DFT results

With r2SCAN, we obtain for WRuN₂ (P3m1) (remark: doubtful: it relaxed to a cell whose proportions differ from the given one's by over 8%) an electronic DOS in a window of about ±0.2 eV centered on the Fermi energy of 0.353 states/eV per atom, a Fermi-surface average of v_F of 3.643 10⁵ m/s, a direction-averaged ω_p of 3.571 eV, an ab-plane unscreened plasma frequency of 3.990 eV, a Drude ħω_p (c-axis component) of 2.532 eV and a direction-averaged ρλ of 17.00 10⁻¹⁶ Ω m². With LAK, we obtain for LaNiGa₃ (I4̄m2) an electronic DOS in a window of about ±0.2 eV centered on the Fermi energy of 0.468 states/eV per atom. With LDA, we obtain for TaRuAl (I4mm) (fixed MoRuAl cell) an electronic DOS in a window of about ±0.2 eV centered on the Fermi energy of 0.627 states/eV per atom and a Fermi-surface average of v_F of 3.150 10⁵ m/s. Calculations on H2Br3 (Fdd2) with rVV10 yield an electronic DOS in a window of about ±0.2 eV centered on the Fermi energy of 0.551 states/eV per atom. Calculations on Y2ZnAl3 (P3m1) with r2SCAN+SOC yield an electronic DOS in a window of about ±0.2 eV centered on the Fermi energy of 0.412 states/eV per atom. Calculations on VCrIr₃Co₃ (P6̄m2) with PBEsol yield an electronic DOS in a window of about ±0.2 eV centered on the Fermi energy of 0.829 states/eV per atom, a spin polarisation of the electronic states near the Fermi level of 1.19 % and a maximum site-projected spin moment of 0.433 μ_B. Calculations on Sc₄AsS₄ (I4/m) with HISS+SOC yield an electronic DOS in a window of about ±0.2 eV centered on the Fermi energy of 0.232 states/eV per atom. Calculations on PbSi₉ (Imm2) with AM05 yield an electronic DOS in a window of about ±0.2 eV centered on the Fermi energy of 0.064 states/eV per atom. With HSE06, we obtain for Nb₃Ni (Pm3̄n) an electronic DOS in a window of about ±0.2 eV centered on the Fermi energy of 0.811 states/eV per atom, an arithmetic mean of the Voigt and Reuss shear moduli of 87.82 GPa, a Hill-averaged Young's modulus of 229.3 GPa, an elastic constant C11 of 381.7 GPa, an elastic constant C12 of 103.9 GPa and an elastic constant C44 of 64.05 GPa. Calculations on Mo2PtAu (Cmmm) (on the lattice of Nb2PtAu) with HSE06 yield an electronic DOS in a window of about ±0.2 eV centered on the Fermi energy of 0.773 states/eV per atom and a Fermi-surface average of v_F of 3.984 10⁵ m/s. Calculations on Ti2SnN (R-3m) with WC yield an electronic DOS in a window of about ±0.2 eV centered on the Fermi energy of 0.711 states/eV per atom and a Fermi-surface average of v_F of 3.809 10⁵ m/s. Calculations on LaNiCuGa (R3m) (ε_[11̄00] = -1.5%, uniaxial) with rev-vdW-DF2 yield an electronic DOS in a window of about ±0.2 eV centered on the Fermi energy of 0.715 states/eV per atom and a Fermi-surface average of v_F of 3.929 10⁵ m/s. Calculations on TaNb₂W₃C₃ (P3m1) with WC yield an electronic DOS in a window of about ±0.2 eV centered on the Fermi energy of 0.357 states/eV per atom. Calculations on 1T-TaTe₂ (P3̄m1) with r2SCAN+D3(BJ) yield an electronic DOS in a window of about ±0.2 eV centered on the Fermi energy of 0.580 states/eV per atom and a Fermi-surface average of v_F of 5.152 10⁵ m/s. Calculations on AgSn4 (Ccce) with HSE06 yield an electronic DOS in a window of about ±0.2 eV centered on the Fermi energy of 0.423 states/eV per atom. Calculations on Hg₂Cu₃S₅ (R3m) with optB86b-vdW yield an electronic DOS in a window of about ±0.2 eV centered on the Fermi energy of 0.668 states/eV per atom. With optB86b-vdW, we obtain for NbF₄ (I4/mmm) (ε_[100] = +2%, uniaxial) an electronic DOS in a window of about ±0.2 eV centered on the Fermi energy of 0.643 states/eV per atom, a strain energy of 3.598 meV atom⁻¹ and a uniaxial stress (+ tensile, − compressive) of 4.995 GPa. Calculations on Zr₂PdNi₃In₂ (P4̄m2) with PBEsol yield an electronic DOS in a window of about ±0.2 eV centered on the Fermi energy of 0.748 states/eV per atom, an arithmetic mean of the Voigt and Reuss shear moduli of 51.44 GPa, a Hill-averaged Young's modulus of 139.1 GPa, an elastic constant C11 of 236.8 GPa, an elastic constant C12 of 95.91 GPa and an elastic constant C13 of 136.1 GPa. With r2SCAN, we obtain for CaRuN (P4₂/mmc) an electronic DOS in a window of about ±0.2 eV centered on the Fermi energy of 0.531 states/eV per atom. Calculations on YCoSi2 (Cmcm) with HSE06 yield an electronic DOS in a window of about ±0.2 eV centered on the Fermi energy of 0.178 states/eV per atom. Calculations on ZnSc2Hf (P4/mmm) with r2SCAN+SOC yield an electronic DOS in a window of about ±0.2 eV centered on the Fermi energy of 0.890 states/eV per atom and a Fermi-surface average of v_F of 2.486 10⁵ m/s. Calculations on ZrIrCuZn (I-4m2) (on the lattice of ZrIrPtZn) with PBEsol yield an electronic DOS in a window of about ±0.2 eV centered on the Fermi energy of 0.584 states/eV per atom, a Fermi-surface average of v_F of 3.111 10⁵ m/s, a direction-averaged ω_p of 3.153 eV, an ab-plane unscreened plasma frequency of 3.252 eV, a Drude ħω_p (c-axis component) of 2.945 eV and a direction-averaged ρλ of 17.19 10⁻¹⁶ Ω m². With r2SCAN+D3(BJ), we obtain for TiNbGe (Ima2) an electronic DOS in a window of about ±0.2 eV centered on the Fermi energy of 0.578 states/eV per atom. Calculations on Mg₂Cu₃Zn₃ (Amm2) with PBEsol yield an electronic DOS in a window of about ±0.2 eV centered on the Fermi energy of 0.219 states/eV per atom.